First-principles data

Compound	Space group	Case	Functional	Remark	Result
titanium tin oxide (TiSnO₄)	I4₁md, tetragonal	p-type transport	HSE06+SOC	-	Seebeck coefficient at 900 K (doping 1e+18 per cm³) 707 μV/K; Seebeck coefficient at 900 K (doping 1e+19 per cm³) 509 μV/K; Seebeck coefficient at 900 K (doping 1e+20 per cm³) 313 μV/K; Seebeck coefficient at 900 K (doping 1e+21 per cm³) 139 μV/K
Mg2GeS4	I-42m	at 300 K	r²SCAN	-	cubic forces at classical thermal displacements percent of harmonic 18; four phonon percent of heat carrying phonons scattering 10; tunnelling percent of conductivity 2
gallium aluminum nitride (GaAl₇N₈)	Cm, monoclinic	-	r²SCAN	signs depend on the cell's orientation	Pockels coefficient (r11) -2.07 pm/V; Pockels coefficient (r21) 0.72 pm/V; Pockels coefficient (r31) 0.71 pm/V; Pockels coefficient (r53) 0.46 pm/V; Pockels coefficient (r62) 0.46 pm/V; Pockels coefficient (r23) -0.09 pm/V
LiB2N2H11	P21/c	-	r2SCAN+rVV10	-	mean on site force constant (Li) 55 N/m; mean on site force constant (B) 507 N/m; mean on site force constant (N) 804 N/m; mean on site force constant (H) 200 N/m
Al₂TeS₂	I4₁md, tetragonal	-	r2SCAN+rVV10	-	formation energy -1.0 eV per atom
GdPS4	I41/acd	-	r²SCAN	-	vibrational free energy (50 K) 46 meV/atom; vibrational free energy (100 K) 42 meV/atom; vibrational free energy (200 K) 27 meV/atom; vibrational free energy (298 K) 1 meV/atom; vibrational free energy (600 K) -115 meV/atom; vibrational free energy (1000 K) -328 meV/atom
CoSnF6	R-3	-	r2SCAN+U	-	rms displacement at 298 K (Co, c) 0.091 Å; rms displacement at 298 K (Co, perpendicular to c) 0.092 Å; rms displacement at 298 K (Sn, c) 0.082 Å; rms displacement at 298 K (Sn, perpendicular to c) 0.088 Å; rms displacement at 298 K (F, c) 0.124 Å; rms displacement at 298 K (F, perpendicular to c) 0.120 Å
RhB	P63/mmc	-	HSE06+SOC	-	undoped Seebeck coefficient (a, 300 K) 2 μV/K; undoped Seebeck coefficient (a, 600 K) 3 μV/K; undoped Seebeck coefficient (a, 900 K) 4 μV/K; undoped Seebeck coefficient (c, 300 K) -2 μV/K; undoped Seebeck coefficient (c, 600 K) -4 μV/K; undoped Seebeck coefficient (c, 900 K) -7 μV/K
Ho₂Si₂O₇	Pnma, orthorhombic	at 600 K	r²SCAN	-	median free path (heat carriers) 32 nm; median speed (heat carriers) 2.9 km/s; median lifetime (heat carriers) 8.9 ps
HgZn2Se3	Cc	-	HSE06+SOC	-	undoped Seebeck coefficient with scattering by density of states (900 K) -731 μV/K
BiSO₃F	P2₁/m, monoclinic	-	r²SCAN	has imaginary modes; without LO-TO splitting	highest zone-center phonon frequency 965 cm⁻¹
Na5GaGe2	P21/m	electrons	HSE06+SOC	-	highest power factor over relaxation time (300 K) 7.1 ×10¹⁰ W/(m K² s); highest power factor over relaxation time (600 K) 20 ×10¹⁰ W/(m K² s); highest power factor over relaxation time (900 K) 34 ×10¹⁰ W/(m K² s)
Pt2CuAl	P4/mmm	-	r2SCAN+SOC	The undoped crystal's own electrons and holes change the coefficient by 10 μV/K or more up to 10²¹ per cm³ at 300 K, up to 10²¹ at 600 K and up to 10²¹ at 900 K, and the second set's often at heavier doping and lower temperature too. Those values hang on the overlap, and on giving electrons and holes the same relaxation time	undoped conductivity over relaxation time (300 K) 350 ×10¹⁸ per Ω m s; undoped conductivity over relaxation time (600 K) 350 ×10¹⁸ per Ω m s; undoped conductivity over relaxation time (900 K) 350 ×10¹⁸ per Ω m s
sodium oxide (NaO₃)	Imm2, orthorhombic	-	r2SCAN and HSE06	-	elastic constant (C44) 15.0 GPa; elastic constant (C55) 8.0 GPa; elastic constant (C66) 10.8 GPa
SrWN3	P1	holes	HSE06+SOC	-	Seebeck coefficient at 300 K (doping 1e+18 per cm³) 675 μV/K; Seebeck coefficient at 300 K (doping 1e+19 per cm³) 476 μV/K; Seebeck coefficient at 300 K (doping 1e+20 per cm³) 281 μV/K; Seebeck coefficient at 300 K (doping 1e+21 per cm³) 100 μV/K
Ga₄AsP₃	P4̄3m, cubic	-	r2SCAN+SOC	-	undoped conductivity over relaxation time (900 K) 0.00049 ×10¹⁸ per Ω m s
triclinic WO3	P-1	-	r²SCAN	without LO-TO splitting	highest zone-center phonon frequency 1075 cm⁻¹
Ga₂Mg₂Te₂S₃	P3̄m1, trigonal	at 300 K	r2SCAN+rVV10	-	lattice thermal conductivity 3.8 W/(m K); isotopically pure lattice thermal conductivity 3.9 W/(m K); lattice thermal conductivity in 100 nm grains 2.7 W/(m K); lattice thermal diffusivity 2.4 mm²/s; isochoric heat capacity 1.60 MJ/(m³ K); heat capacity weighted anharmonic linewidth percent of frequency 3.5
Ba3ZnRu2O9	P-3m1	-	r²SCAN	-	rms displacement at 298 K (Ba, c) 0.073 Å; rms displacement at 298 K (Ba, perpendicular to c) 0.073 Å; rms displacement at 298 K (Zn, c) 0.077 Å; rms displacement at 298 K (Zn, perpendicular to c) 0.079 Å; rms displacement at 298 K (Ru, c) 0.052 Å; rms displacement at 298 K (Ru, perpendicular to c) 0.054 Å
Co4Pt5	I4/mmm	-	GGA-PBEsol	-	electron phonon coupling lambda (carriers by spin, minority) 0.64; transport electron phonon coupling (carriers by spin, minority) 0.62
TiFeBiSrO₆	R3, rhombohedral	-	r2SCAN+U	-	mean phonon frequency (Sr) 132 cm-1; mean phonon frequency (Bi) 99 cm-1; mean phonon frequency (Fe) 247 cm-1; mean phonon frequency (Ti) 324 cm-1; mean phonon frequency (O) 392 cm-1
Sc₂SiTe	R3̄m, rhombohedral	-	PBEsol+SOC	-	superconducting temperature at other mu star (0.10) 0.00 K; superconducting temperature at other mu star (0.16) 0.00 K
Ba2MgGa2P4	C2/m	-	HSE06+SOC	-	undoped conductivity over relaxation time (600 K) 0.0024 ×10¹⁸ per Ω m s; undoped conductivity over relaxation time (900 K) 0.080 ×10¹⁸ per Ω m s
Be₂SeS	P4̄m2, tetragonal	-	r²SCAN	without LO-TO splitting	highest zone-center phonon frequency 635 cm⁻¹